Computed values

GaAl3PSb3 (space group Pm) | DFT (PBEsol) | directional harmonic mean hole mass ⟨1/mh*⟩⁻¹: 0.198 mₑ | isotropic shear modulus μ (Hill approximation): 31.49 GPa | VRH-averaged elastic modulus E: 80.26 GPa | highest zone-center phonon frequency of the computed cell: 384.7 cm^-1 | Voigt-Reuss-Hill Poisson ratio ν_VRH: 0.274 | empirically predicted hardness HV: 4.756 GPa
Sn2Ge2Te3Se (space group Cm, no. 8) | DFT (PBE) (remark: doubtful: the gap is so narrow that the bands may be inverted) | directional harmonic mean hole mass ⟨1/mh*⟩⁻¹: 0.324 mₑ